First-principles data

Q: What does HSE06 on r²SCAN+rVV10 geometries give for Na in place of Zn at the 180° domain wall on (21-30) in wurtzite ZnO (an IDB* with a kink every 2½ cells, whose step moves those kinks, charge -1, one defect per 89 Å² of wall) (remark: not checked against measurements; uncorrected for its images' field, which can attract the wall)?
A: The activation energy for the domain wall to step through the defect (easier direction) is 0.417 eV, the Eb (wall step through the defect, harder direction) is 0.421 eV, the largest overall uphill energy for the domain wall to get past the defect, easier of the two directions is 0.619 eV and the highest overall energy barrier for domain-wall motion past the defect in the harder direction is 0.672 eV.

Q: What does r²SCAN on r²SCAN+rVV10 geometries give for Mg in place of Ti at the 180° domain wall on (100) in tetragonal BaTiO3 (with a and b clamped to SrTiO3, charge -2, defect at (0.5, 0.5, 0.5) of the non-polar parent's cell, one defect per 65 Å² of wall, wall moving held flat) (remark: not checked against measurements; the defect partly reverses its neighbours; uncorrected for its images' field, which can attract the wall)?
A: The activation energy for the domain wall to step through the defect (easier direction) is 0.128 eV, the Eb (wall step through the defect, harder direction) is 0.128 eV, the largest overall uphill energy for the domain wall to get past the defect, easier of the two directions is 0.370 eV and the highest overall energy barrier for domain-wall motion past the defect in the harder direction is 0.370 eV.

Q: What does LDA on r²SCAN+rVV10 geometries give for N dopant on the O site at the 180° (010) domain wall in orthorhombic Pca2_1 ZrO2 (DW type: tetragonal pattern conserved with no polar-layer offset, charge: -1, defect position in nonpolar parent cell: (0.25, 0.25, 0.25), site: 4-fold O, DW area per defect: 54 Å², DW motion: O stays in its cation tetrahedron) (remark: not checked against measurements; uncorrected for its images' field, which can attract the wall; may be far too low, as this method favours a form midway through the step)?
A: The activation energy for the domain wall to step through the defect (easier direction) is 0.344 eV and the Eb (wall step through the defect, harder direction) is 0.345 eV.

Q: What does r²SCAN on r²SCAN+rVV10 geometries give for lead substituting for barium at the 180-degree domain wall on (100) in tetragonal BaTiO3 (a, b lattice-matched to SrTiO3, defect charge 0 e, position (0, 0, 0) in fractions of the non-polar parent unit cell, 1 defect/65 Å² of domain wall, wall constrained to stay flat while moving) (remark: not checked against measurements; the defect partly reverses its neighbours)?
A: The activation energy for the domain wall to step through the defect (easier direction) is 0.282 eV, the Eb (wall step through the defect, harder direction) is 0.405 eV, the largest overall uphill energy for the domain wall to get past the defect, easier of the two directions is 0.405 eV and the highest overall energy barrier for domain-wall motion past the defect in the harder direction is 0.405 eV.

Q: What does PBEsol on r²SCAN+rVV10 geometries give for Sc dopant on the Zr site at the 180° (010) domain wall in orthorhombic Pca2_1 ZrO2 (opposite tetragonal-mode signs in the two domains, no polar-layer offset (locally Pbca), q = -1, defect at nonpolar parent coordinates (0, 0, 0), 54 Å² of DW per defect, DW motion with O crossing the cation plane) (remark: not checked against measurements; uncorrected for its images' field, which can attract the wall)?
A: The activation energy for the domain wall to step through the defect (easier direction) is 0.692 eV, the Eb (wall step through the defect, harder direction) is 0.693 eV, the largest overall uphill energy for the domain wall to get past the defect, easier of the two directions is 0.692 eV and the highest overall energy barrier for domain-wall motion past the defect in the harder direction is 0.693 eV.

Q: What does r²SCAN on r²SCAN+rVV10 geometries give for B in place of Zn at the 180° domain wall on (21-30) in wurtzite ZnO (an IDB* with a kink every 2½ cells, whose step moves those kinks, charge +1, one defect per 89 Å² of wall) (remark: not checked against measurements; uncorrected for its images' field, which can attract the wall)?
A: The activation energy for the domain wall to step through the defect (easier direction) is 0.395 eV, the Eb (wall step through the defect, harder direction) is 0.406 eV, the largest overall uphill energy for the domain wall to get past the defect, easier of the two directions is 0.682 eV and the highest overall energy barrier for domain-wall motion past the defect in the harder direction is 0.683 eV.

Q: What does HSE06 on r²SCAN+rVV10 geometries give for Ti_Al at the 180° domain wall parallel to (10-10) in hexagonal wurtzite AlN (IDB* zigzag inversion boundary, net charge +1 on the defect, defect density on the wall 1 per 185 Å², wall moving as a whole flat front) (remark: not checked against measurements; uncorrected for its images' field, which can attract the wall)?
A: The activation energy for the domain wall to step through the defect (easier direction) is 5.476 eV, the Eb (wall step through the defect, harder direction) is 5.513 eV, the largest overall uphill energy for the domain wall to get past the defect, easier of the two directions is 6.017 eV and the highest overall energy barrier for domain-wall motion past the defect in the harder direction is 6.018 eV.

Task: estimate the r²SCAN on r²SCAN+rVV10 geometries result for Ti_Ga at the 180° domain wall parallel to (21-30) in hexagonal wurtzite GaN (IDB* inversion domain boundary, kinks every 2½ unit cells, wall step by motion of these kinks, defect charge +1, 1 defect per 87 Å² of wall) (remark: not checked against measurements; uncorrected for its images' field, which can attract the wall).
Answer: activation energy for the domain wall to step through the defect (easier direction) 0.880 eV, Eb (wall step through the defect, harder direction) 0.882 eV, largest overall uphill energy for the domain wall to get past the defect, easier of the two directions 1.316 eV and highest overall energy barrier for domain-wall motion past the defect in the harder direction 1.316 eV